| Compound | Space group | Case | Functional | Remark | Result |
|---|---|---|---|---|---|
| SiC | - | Pt migration by the interstitial mechanism, 3C, charge 0 | r2SCAN | this method missed its lab check | migration barrier (in all three dimensions) 2.22 eV |
| rocksalt burnt lime | - | migration of the Ca vacancy, ion charge: 2, path: the easiest | r2SCAN on a learned potential's paths | - | migration barrier 2.00 eV |
| Ba2Mn2OSe2F2 | I4/mmm, #139 | migration of the F vacancy, ion charge: -1, path: the easiest | r2SCAN on a learned potential's paths | - | migration barrier 0.48 eV |
| β-gallium sesquioxide | C2/m, #12 | migration of the Cl(O)–V(O) pair, charge state +3 | HSE06 | The guest and the vacancy have formal charges of one sign, so they may repel, and be kept together only by the definition | migration barrier (along [0 1 0]) 1.93 eV; top of the highest hop in which the guest moves 1.33 eV |
| garnet Y3Al5O12 | Ia-3d, #230 | Li hopping between interstitial positions, charge state +1 | r2SCAN | - | migration barrier (in all three dimensions) 0.27 eV |
| ZrSiO4 | I41/amd | B migration by the interstitial mechanism, zircon-type, charge -1 | HSE06 | - | migration barrier (in all three dimensions) 1.27 eV |
| zincblende zinc telluride | - | As hopping between interstitial positions, charge state +1 | RPA+ on HSE06's orbitals | this method missed its lab check | migration barrier (in all three dimensions) 0.82 eV |
| HfO2 | - | In migration by the vacancy mechanism, monoclinic, on Hf's site, paired with a vacancy of Hf, charge -5 | HSE06 | The guest and the vacancy have formal charges of one sign, so they may repel, and be kept together only by the definition; this method missed its lab check | migration barrier (along [0 0 1]) 2.96 eV |
| bulk 2H-moly disulfide | - | Li hopping between interstitial positions, charge state +1 | RPA+ on HSE06's orbitals | The program warned of gap_may_close; this method missed its lab check | migration barrier (within the (0 0 1) plane) 0.53 eV |
| cubic lutetium sesquioxide | - | migration of the O vacancy, ion charge: -2, path: the easiest | r2SCAN on a learned potential's paths | - | migration barrier 1.06 eV |
| zincblende gallium monophosphide | F-43m, #216 | Ca hopping between interstitial positions, charge state +2 | HSE06 | - | migration barrier (in all three dimensions) 1.60 eV |
| bixbyite yttrium sesquioxide | Ia-3, #206 | Au hopping between interstitial positions, charge state -1 | r2SCAN | - | migration barrier (in all three dimensions) 1.57 eV |
| rutile germanium(IV) oxide | - | migration of the O vacancy, charge state +2 | HSE06 | not checked against measurements | migration barrier (one hop, over the shortest distance, 2.42 Å) 0.60 eV |
| MgZn7Se8 | F-43m | Mg migration by the interstitial mechanism, charge: 2, path: the easiest | r2SCAN on a learned potential's paths | - | migration barrier 0.80 eV |
| zincblende zinc monoselenide | F-43m, #216 | migration of the S(Se)–V(Se) pair, charge state +2 | HSE06 | - | migration barrier (in all three dimensions) 1.76 eV; top of the highest hop in which the guest moves 1.76 eV |
| zincblende gallium monoarsenide | - | Sn hopping between interstitial positions, charge state +2 | RPA+ on HSE06's orbitals | - | migration barrier (in all three dimensions) 1.20 eV |